Computed values

NbMoSSe3 (P3m1, #156), neutral Se vacancy defect (site 1 of 3), 24-atom cell, from the pure elements by PBE+D2 (remark: doubtful: it includes the strain energy of another functional's geometry) → formation energy E_f 2.36 eV
ordered Ge0.0625Si0.9375 (Amm2, #38), neutral Si vacancy defect (site 6 of 8), 32-atom cell, Si-rich by PBEsol → formation energy E_f 3.36 eV
ordered Sn0.1Si0.4Ge0.5 (Cm, #8), neutral Sn-on-Si antisite (site 4 of 4), 30-atom cell, from the pure elements by SevenNet-l3i5 (machine-learned potential) → formation energy E_f 0.12 eV
LiPtF6 (R-3, #148), neutral Li self-interstitial, 32-atom cell, from the pure elements by PBEsol → formation energy E_f -5.24 eV
W3MoS5Se3 (P3m1), neutral S vacancy (site 3 of 5), 36-atom cell, from the pure elements by MACE-MPA-0+D3(BJ) (machine-learned potential) → formation energy E_f 3.07 eV
Ge3C (R3m, #160), neutral C vacancy defect, 28-atom cell, Ge-rich by PBE → formation energy E_f -0.78 eV
PtPdTe4 (P2_1/c, #14), neutral Pd-on-Pt antisite, 24-atom cell, from the pure elements by PBE (remark: doubtful: it includes the strain energy of another functional's geometry) → formation energy E_f -0.23 eV
Cs2FCl (R-3m), neutral F vacancy, under -1.2% of biaxial strain in the (0001) plane (on the ordered crystal's own axes), 28-atom cell, from the pure elements by PBEsol → formation energy E_f 5.84 eV
ordered Ge0.5Si2.5N4 (I-4, #82), neutral Ge-on-Si antisite (site 2 of 2), 28-atom cell, from the pure elements by PET-OMat-S+D3(BJ) (machine-learned potential) → formation energy E_f 2.30 eV
MgHg2N2 (P-3m1), neutral Hg vacancy, 35-atom cell, from the pure elements by MS2 (remark: doubtful: it includes the strain energy of another functional's geometry) → formation energy E_f 1.15 eV
LuGa3 (Pm-3m), neutral Ga-on-Lu antisite, 32-atom cell, Lu-rich by PBEsol+D3(BJ) (remark: doubtful: it includes the strain energy of another functional's geometry) → formation energy E_f 3.86 eV
Fe2O3 (iron(III) oxide) (R-3c, #167), neutral Li interstitial, 40-atom cell, O-rich by PBEsol → formation energy E_f -1.05 eV
rhombohedral perovskite cesium germanium tribromide, neutral Br vacancy defect, 35-atom cell, from the pure elements by PBEsol → formation energy E_f 2.70 eV
Hf3Nb5N8 (Pmm2, #25), neutral N vacancy defect (site 1 of 4), 32-atom cell, from the pure elements by PBEsol (remark: doubtful) → formation energy E_f 3.26 eV
wurtzite cadmium selenide (P6_3mc, #186), neutral Cd vacancy defect, 36-atom cell, Cd-rich by RPBE → formation energy E_f 3.33 eV
WP2 (tungsten diphosphide) (Cmc2_1, #36), neutral P vacancy defect (5-fold site), 36-atom cell, W-rich by r²SCAN → formation energy E_f 2.75 eV
Li2TaNbO6 (R3, #146), neutral Ta vacancy defect, 40-atom cell, from the pure elements by r²SCAN (remark: doubtful: it includes the strain energy of another functional's geometry) → formation energy E_f 17.53 eV
Hg2ZnTeS2 (Cm, #8), neutral Zn self-interstitial, 30-atom cell, from the pure elements by LDA (remark: doubtful: it includes the strain energy of another functional's geometry) → formation energy E_f 0.99 eV
BiSbSe3, neutral Bi vacancy in a sheet, 35-atom cell, from the pure elements by LDA → formation energy E_f 2.90 eV
LiCl (lithium chloride) (Immm, #71), neutral Cl vacancy defect, under +1.6% of biaxial strain in the (110) plane, 32-atom cell, Cl-rich by TPSS (remark: doubtful: it includes the strain energy of another functional's geometry) → formation energy E_f 4.57 eV
ordered Ge1.5Si1.5N4 (C2, #5), neutral N vacancy defect (site 3 of 4), 28-atom cell, from the pure elements by PBEsol (remark: doubtful: it includes the strain energy of another functional's geometry) → formation energy E_f 4.18 eV
ordered Sn0.25Si0.75O2 (Cmmm, #65), neutral O vacancy defect (next to 3 Si), 24-atom cell, from the pure elements by PBEsol → formation energy E_f 6.19 eV
ordered RuGe0.25Si0.75 (R3, #146), neutral Ge-on-Ru antisite (next to 1 Ge, 6 Ru and 6 Si), 32-atom cell, from the pure elements by PET-MAD-S 1.6 (machine-learned potential) → formation energy E_f 1.65 eV
CaCu2O3 (Pmmn, #59), neutral O vacancy defect (4-fold site), 24-atom cell, from the pure elements by SevenNet-l3i5 (machine-learned potential) → formation energy E_f 2.60 eV